Computed values

[r2SCAN] interfacial P at coincident Ru(0001)/w-AlN(000-1) (N-terminated), one solute atom per 0.76 nm², matched at 4:3 surface cells, rotated by 30°, AlN strained by 0.5% and 0.5% (remark: this method missed its lab check; an idealized interface, with no sites tried inside the AlN): Rice-Wang strengthening energy per solute atom (positive = strengthening, negative = embrittling), solute remaining on the Ru surface = -0.82 eV, change in the Griffith work of interfacial separation due to the solute (solute on the Ru fracture surface) = -0.17 J m⁻²
[HSE06] interstitially incorporated C close to where the Al2O3 film meets the 4H-SiC(0001) substrate, 0.6 Å into the amorphous Al2O3 from interface 2, the C face, (000-1), of 4H-SiC against Al2O3, bonded to 1 C + 1 O at charge +2, bonded to 1 Al + 1 C + 1 O at charge -4 (remark: one site in one model; includes a wider rearrangement of the stack; this method missed its lab check): effective electron correlation energy, U_eff, of the defect in charge state +1 = -2.38 eV, effective electron correlation energy, U_eff, of the defect in charge state 0 = 4.59 eV
[PBEsol ΔSCF on r²SCAN+rVV10 geometries] bare TiN(100), Al atom (in C4H10Al; bonded to 2 C, and to N and Ti of the surface) of the adsorbed product of the step AlEt3 → AlEt2* + Et*, coverage 0.86 per nm² (remark: its lab check passed, but had no case like this; its calibration, in a metal, may not carry over; the product may have lower forms): Al 2p3/2 core-level binding energy relative to EF (calibrated against one experimental peak) = 72.48 eV
[HSE06-D3(BJ)//r²SCAN+rVV10] H-Ge(111) surface with each top Ge atom singly terminated, etch step (*Ge)GeH2F + H2O(g) → *GeH + GeH2F(OH)(g) (H2O breaking the last Ge-Ge back bond), 1.25 nm² cell (remark: not checked against measurements): pre-reaction adsorption energy (negative = favorable) = -0.29 eV, net energy change from isolated reactants to isolated products = 0.44 eV, reaction energy before product desorption (relative to isolated reactants) = 0.17 eV, E_des of the gaseous product = 0.27 eV
[r²SCAN with HSE06 band edges] zircon (ZrSiO4), Cu dopant on a Si site (Cu_Si) (remark: less sure for a partly filled d or f shell; the host's gap may be too narrow; this method missed its lab check): (3−/2−) triple acceptor level above the valence band = 5.02 eV, (3−/2−) triple acceptor level below the conduction band = 1.43 eV
[r2SCAN] Ga vacancy near the SiO2/Al0.25Ga0.75N interface, polar faces, 5.8 Å into the Al0.25Ga0.75N from interface 1, the metal face, (0001), of Al0.25Ga0.75N against SiO2, at a site bonded to 4 N, Fermi level at the VBM of Al0.25Ga0.75N, against α-Ga (remark: one site in one model; not checked against measurements): E_f (q = 0) = 7.38 eV, E_f (q = -1) = 8.44 eV
[r2SCAN] amorphous mixed oxide of indium, gallium and zinc in the atomic proportions 2:1:3, O atom (bonded to 1 In and 3 Zn; 3.21 Å from the defect) at an O vacancy holding one H (charge -1; as H on metal; the missing O was bonded to 1 In and 3 Zn; nearest metals In at 1.6 Å, Zn at 2.0 Å, Zn at 2.0 Å, Zn at 2.2 Å and Zn at 3.1 Å) (remark: such values missed their lab check; a learned potential made the glass; it may ionize in a larger cell; metals trap two of the electrons, and in HSE06 such forms are almost never as stable as charge +1): ¹⁷O quadrupole coupling constant (C_Q) = 2.56 MHz, η (EFG) = 0.32
[optB88-vdW//rev-vdW-DF2] Hf(NH)Cl3(a) → Hf(NH)Cl2(a) + Cl(a) on HfN(100)-Hf/N (remark: the same calculation in rev-vdW-DF2 missed its lab check): activation energy (Ea) relative to the adsorbed reactant state = 0.88 eV